DFT results

According to SOGGA, the Ag5Al2 (110) surface [I4/mmm] (10.8 Å film) has a work function Φ of 4.4 eV.
At the r2SCAN meta-GGA level, the (010) surface of MgSc6Cu5 [Cmmm] (6.9 Å film) shows a work function Φ of 3.5 eV.
According to HSE06 hybrid DFT, a Ge-on-Bi substitution (Ge_Bi) in a sheet of SnBiSbTe4 (1 in 4) (remark: doubtful) has a work function Φ of 5.2 eV.
According to DFT (PBEsol), the Co2Cu2Al (001) surface [I4/mmm] (14.2 Å film) has a work function Φ of 4.6 eV.
According to DFT (PBEsol), the TeSe (010) surface [P212121] (13.1 Å film) has a work function Φ of 4.9 eV.
According to optB88-vdW, a (100) slab of VRhAs (about 12 Å thick) (remark: doubtful) has a work function Φ of 3.9 eV.
According to r2SCAN meta-GGA, the MgTi2Pt2 (100) surface [P4/mbm] (11.3 Å film) has a work function Φ of 4.1 eV.
According to DFT (PBEsol), the Ti2Pd2Ag (100) surface [P4/mbm] (14.8 Å film) has a work function Φ of 4.0 eV.
At the r2SCAN meta-GGA level, the (100) surface of Nb6WPd [I4/mmm] (9.2 Å film) shows a work function Φ of 4.3 eV.
At the HSE06 hybrid DFT level, the (11-20) surface of AuIn4Sb [R-3m] (4.6 Å film) (remark: doubtful) shows a work function Φ of 4.2 eV.
According to DFT-LDA, the (100) surface of La3Si2C2 [I4/mmm] (5.7 Å film) has a work function Φ of 3.5 eV.
According to MS1, the HfNi2As2 (11-20) surface [P-3m1] (7.9 Å film) has a work function Φ of 4.5 eV.